Simulation summary

When a Ga atom (bonded to 5 O; to 4 O without the defect; 2.91 Å from the defect) at interstitial H (charge -1; as H on metal; nearest metals Ga at 1.5 Å, Ga at 1.9 Å, Ga at 2.9 Å, Ga at 3.2 Å and Ga at 3.3 Å) in am-Ga₂O₃ is calculated with HSE06 on r2SCAN geometries (remark: such values missed their lab check; a learned potential made the glass; usually not the lowest form at this charge), the C_Q (e²qQ/h) of ⁷¹Ga is 11.7 MHz.
We ran r2SCAN with semicore states on a Ga atom (bonded to 5 O at 1.84 to 2.29 Å) in InGaZnO₄ quenched into the amorphous state at 3 K ps⁻¹ (no defects, quench #4) (remark: such values missed their lab check; a learned potential made the glass) and found that its C_Q (e²qQ/h) of ⁷¹Ga is 18.3 MHz.